Computed values

At the DFT-PBE level, HfCdRb2Se4 in P-6m2 shows a lattice parameter along the a axis of 4.723 Å, a length of lattice vector c of 14.91 Å, a theoretical density of 4.484 g/cm³, an average nearest-neighbor distance of 2.779 Å, a distance from selenium to the closest atom in its first coordination shell of 2.530 Å and a maximum distance from Se to its first-shell neighbors of 2.727 Å.